{"formula": "bare Ru(0001) versus amorphous Al2O3 with 7.2 OH per nm²", "case": "initial uptake of (ethylcyclopentadienyl)(pyrrolyl)ruthenium with no inhibitor, precursor at 10 Pa", "xc": "transition-state theory on optB88-vdW//r2SCAN+rVV10 (no better than guessing on published processes)", "remark": "r2SCAN+rVV10 missed its lab check on sticking probabilities; first steps on ideal surfaces, not a film's selectivity; one patch of a glass that a learned potential made; the limits are for a further step that takes 1 s or no time; the slab has a lower form; this approach missed its lab check on selectivity; uptake on Al2O3 is rough; uptake on Ru(0001) may be too high", "lower bound on log10 of the ratio of uptake rates, Ru(0001) to Al2O3, at 350 °C": 0.0, "orders of magnitude by which uptake on Ru(0001) is faster than on Al2O3 at 350 °C, upper limit": 2.5}